Simulation summary

HfNb3O6 in R-3, (3-1-21) surface
functional: r2SCAN
surface formation energy: 1.3 J/m²

(201)-oriented cubic RuSe2 surface
functional: r2SCAN
surface formation energy: 1.4 J/m²

(10-11)-oriented hexagonal W2ReC3 surface in P63/mmc
functional: r2SCAN
surface formation energy: 3.6 J/m²

(01-14)-oriented trigonal Ta6Mo2FeBe3 surface in P-3m1
functional: r2SCAN
surface formation energy: 2.6 J/m²

LiCo2Ga3 in P-3m1, (0001) surface
functional: r2SCAN
surface formation energy: 1.0 J/m²

(302)-oriented cubic PtSiS surface in P213
functional: r²SCAN+rVV10
remark: may be polar
surface formation energy: 1.8 J/m²

(11-1)-oriented monoclinic ScSbO4 surface in P21/c
functional: r2SCAN
surface formation energy: 1.2 J/m²

minium (Pb3O4), (110) facet
functional: r2SCAN
surface formation energy: 0.3 J/m²